Computed values

When a PbI2(0001) (P63mc) [4H polytype]/Ge(111) (Fd-3m) junction is calculated with r²SCAN+rVV10, the work of separation is 0.265 J/m², the shortest distance across is 3.22 Å and the interface dipole is -0.496 eV. When an YScO3(001) (Pnma)/Ba2MgWO6(110) (Fm-3m) junction is calculated with r²SCAN+rVV10, the work of separation is 1.57 J/m², the shortest distance across is 2.08 Å and the interface dipole is -0.0893 eV. We ran r²SCAN+rVV10 on a CaTiO3(001) (Pnma)/GdAlO3(001) (Pnma) junction, coincidence cell 3 and found that its work of separation is 3.44 J/m², its shortest distance across is 1.89 Å and its interface dipole is -0.206 eV. We ran r²SCAN+rVV10 on Cmcm YSi(001) on Pnma SrSnO3(001) (remark: this method failed a lab check: work of separation) and found that its work of separation is 2.20 J/m². When a MoS2(0001) (P63/mmc)/SnO(001) (P4/nmm) heterostructure is calculated with r²SCAN+rVV10 with HSE06 band edges, the valence offset (film less substrate) is -1.01 eV and the conduction offset (film less substrate) is 0.189 eV. When a Ti2GaC(0001) (P63/mmc)/InF3(10-14) (R-3c) junction, coincidence cell 2 is calculated with r²SCAN+rVV10 (remark: this method failed a lab check: work of separation), the work of separation is 4.88 J/m². When the La(100) (Fm-3m)/LiF(100) (Fm-3m) interface is calculated with r²SCAN+rVV10 with HSE06 band edges (remark: this method failed a lab check: a barrier's change between two metals on one substrate), the electron barrier is 4.05 eV and the hole barrier is 7.80 eV. When a CdS(110) (F-43m)/BeS(110) (F-43m) heterostructure is calculated with r²SCAN+rVV10 with HSE06 band edges, the valence offset (film less substrate) is 0.125 eV and the conduction offset (film less substrate) is -1.84 eV. We ran r2SCAN on Hf9CdSn2 in P4/mmm and found that its shear modulus is 58 GPa and its Young's modulus is 147 GPa. When the In(110) (I4/mmm)/NaI(100) (Fm-3m) interface is calculated with r²SCAN+rVV10 with HSE06 band edges (remark: this method failed a lab check: a barrier's change between two metals on one substrate), the electron barrier is 2.11 eV and the hole barrier is 2.35 eV. We ran r²SCAN+rVV10 with HSE06 band edges on the Mo3Te4(10-11) (R-3)/AlN(11-20) (P63mc) interface (remark: this method failed a lab check: a barrier's change between two metals on one substrate) and found that its electron barrier is 3.40 eV and its hole barrier is 2.24 eV. When a SrO(100) (Fm-3m)/BeSe(100) (F-43m) heterostructure is calculated with r²SCAN+rVV10 with HSE06 band edges, the valence offset (film less substrate) is -1.94 eV and the conduction offset (film less substrate) is -0.501 eV. When a Cu2SnTe3(010) (Imm2)/MgO(100) (Fm-3m) junction is calculated with r²SCAN+rVV10, the shortest distance across is 2.98 Å and the interface dipole is 0.325 eV. We ran r²SCAN+rVV10 with HSE06 band edges on monolayer InSe on TiN(110) (remark: the sheet didn't stay whole; this method failed a lab check: a barrier's change between two contacts, against spectra) and found that its electron barrier is 0.629 eV and its hole barrier is 1.78 eV. We ran r²SCAN+rVV10 on a CaO(100) (Fm-3m)/PtS(101) (P42/mmc) junction and found that its work of separation is 1.04 J/m², its shortest distance across is 2.24 Å and its interface dipole is -2.21 eV. When a Bi2Al4O9(100) (Pbam)/CdTe(110) (F-43m) heterostructure is calculated with r²SCAN+rVV10 with HSE06 band edges, the valence offset (film less substrate) is -0.312 eV and the conduction offset (film less substrate) is 2.26 eV. When a PbTiO3/CaSnO3 heterostructure on Ba0.5Pb0.5TiO3(001) is calculated with a dielectric-dependent hybrid with spin–orbit coupling, the hole barrier from the first layer into the second is 1.83 eV, the computed first layer's gap is 2.42 eV and the computed second layer's gap is 4.94 eV. We ran r2SCAN on Ca4PbTi3O12 in P-1 and found that its density is 4.97 g/cm³, its energy above competing phases is 32 meV/atom and its cohesive energy is 6.01 eV/atom. We ran r²SCAN+rVV10 on the Cu(001)–SnO2(100) interface and found that its spacing is 1.21 Å. When R-3c LaAlO3(10-14) on P3221 SiO2(10-10) is calculated with r²SCAN+rVV10, the shortest distance across is 1.60 Å. When the (12-30) surface plane of hexagonal Hf6NiAlSb in #174 (no spin) is calculated with r2SCAN, the surface energy is 1.99 J/m2. We ran r2SCAN on the (20-21) surface plane of hexagonal Zr3W2GaC4 in #194 and found that its surface energy is 2.48 J/m2. We ran r²SCAN with HSE06 band edges on a Ru2Si/InGaAs2(110) stack (remark: this method failed a lab check: a barrier's change between two contacts on one III–V crystal; this method failed a lab check: a barrier's change between two nitrides or other such compounds on Si or Ge) and found that its electron barrier is -0.280 eV and its hole barrier is 0.799 eV. We ran r²SCAN+rVV10 on the W(110)–bixbyite-structured In2O3(110) interface (remark: this method failed a lab check: a work of adhesion's change between two substrates) and found that its work of separation is 2.49 J/m², its work of adhesion (at most twice the metal's surface energy) is 2.49 J/m² and its contact angle is 111 degrees. When a RbBr(100) (Fm-3m)/Ca2V2O7(100) (P-1) junction is calculated with r²SCAN+rVV10, the work of separation is 0.622 J/m², the shortest distance across is 2.78 Å and the interface dipole is -0.802 eV. When hexagonal Hf3Ti3Ge2B in #189 is calculated with r2SCAN, the volume is 16.5 Å³/atom. When a BaF2(110) (Fm-3m)/TiS2(0001) (P-3m1) junction, coincidence cell 2 is calculated with r²SCAN+rVV10, the work of separation is 0.255 J/m², the shortest distance across is 3.06 Å and the interface dipole is -0.489 eV. We ran r²SCAN+rVV10 on a Cr(110) (Im-3m)/MgAl2O4(110) (Fd-3m) junction (remark: this method failed a lab check: work of separation) and found that its work of separation is 1.86 J/m². We ran r²SCAN+rVV10 on an YGe(001) (Cmcm)/NaCl(100) (Fm-3m) junction (remark: this method failed a lab check: work of separation) and found that its work of separation is 0.386 J/m². We ran r²SCAN+rVV10 with HSE06 band edges on a Ho2O3(110) (Ia-3)/ZrO2(110) (Fm-3m) heterostructure (remark: 4f levels left out) and found that its valence offset (film less substrate) is -0.352 eV and its conduction offset (film less substrate) is 0.189 eV. We ran r²SCAN+rVV10 with HSE06 band edges on the Ni(001)–BaO-terminated BaZrO3(001) interface and found that its electron barrier is 1.75 eV. When Cs3NaGe9 in P4 is calculated with r2SCAN, the strain at the best match to Si(001) that keeps its symmetry is 1.8 %, the smallest cell that fits Si(001) within 2% is 59 Å², the strain at the best simple match to Si(001) that keeps its symmetry is 1.8 % and the strain at the best simple match to Si(001) is 1.8 %.